Calculated properties

Q: What does r2SCAN meta-GGA give for a Cd-for-In substitution (Cd_{In}) (site 2 of 3) in In₃ZnAsSe₄ (space group P1) (1-in-12 replacement)?
A: The lattice parameter along the a axis is 5.834 Å, the b-axis lattice constant is 7.156 Å, the unit cell dimension c is 7.195 Å, the mean dopant-site bond length (CN = 4) is 2.646 Å and the volume change per atom is -0.504 %.

Q: What does HISS give for a neutral K-site vacancy (V_{K}) (3-fold site) in BiKO₃ (space group Pn3̄) (60-atom supercell)?
A: The total magnetic moment per cell is 1 μ_B and the highest spin moment of any atom is 0.124 μ_B.

Task: estimate the HISS result for the ordered InP₀.₅As₀.₅ (0 1 0) surface (space group Pmn2₁) (17.0-Å-thick slab).
Answer: ionization potential (IP) 5.55 eV

Q: What does HSE06 hybrid DFT give for the CuPd₂La₂ (1 0 0) surface (space group Immm) (6.8-Å-thick slab)?
A: The average DOS within approximately ±0.2 eV of the Fermi level is 0.694 states/eV per atom.

Q: What does BEEF-vdW give for a Pb-for-Si substitution (Pb_{Si}) in C54 TiSi₂ (space group Fddd) (1-in-24 replacement)?
A: The average DOS within approximately ±0.4 eV of the Fermi level is 0.388 states/eV per atom.

Q: What does optB88-vdW give for a neutral native Cd interstitial (Cdᵢ) in ordered Cd₀.₇₅Hg₀.₂₅Se (space group Pm) (-1.2% biaxial strain in the (100) plane (hexagonal {0001}), 32-atom supercell, referenced to the pure elements) (remark: doubtful: it includes the strain energy of another functional's geometry)?
A: The energy of formation is 0.83 eV.

Task: estimate the TPSS result for a Si-for-B substitution (Si_{B}) in beta-YbBO₃ (1-in-8 replacement) (remark: doubtful: it includes the strain energy of another functional's geometry).
Answer: substitution energy E_sub 1.85 eV

Q: What does DFT-LDA give for a thin (100)-oriented layer of GaAu₄Hf (thickness ≈ 7 Å, indexed as {110} in the underlying tetragonal cell, Pd substituted for the outermost Au)?
A: The average DOS within approximately ±0.2 eV of the Fermi level is 0.475 states/eV per atom.

Q: What does HSE06 hybrid DFT give for a neutral Sc antisite on the Ni site (Sc_{Ni}) in AlNiScO₄ (space group Imma) (28-atom cell, chemical potentials of the pure elements) (remark: not the ground state; doubtful: it includes the strain energy of another functional's geometry)?
A: The energy of formation is -2.69 eV.

Q: What does r2SCAN meta-GGA give for a Ni-for-Al substitution (Ni_{Al}) (site 2 of 2) in Al₃Zr₁₂Mg (space group P4/mmm) (1-in-6 replacement)?
A: The substitution energy E_sub is 1.63 eV.

Task: estimate the vdW-DF2 result for Cr2Ga2Se5S (space group Cm).
Answer: magnetization M 0.60 μB per atom

Q: What does rVV10 give for a sheet of CaO4Cl2 (space group Ccce) (1 layer)?
A: The electron effective mass is 0.90 m_e.